Simulation summary

Formula	Space group	experiment	Method	Computed E$_g$ [eV]
SrCuAs	P63/mmc	-	HSE06	0.70
B1 K1 O3 Sn1	P-3m1, No. 164	-	r²SCAN	2.40
Ge3 K2 O7	C2/c, No. 15	-	DD-r²SCANH with spin-orbit coupling	6.62
Mn1 Sn3 Te4	Pm-3m, No. 221	-	HSE06	0.00
CaThP2	R-3m	-	HSE06	0.83
AgI (silver monoiodide)	F-43m, No. 216	band gap 2.8 eV (zincblende)	r²SCAN+D4	1.82
Cd3 Cl6 S8 Ti4	P-3, No. 147	-	HSE06	0.75
Cs2Ti3O7	P-421m	-	HSE06	5.57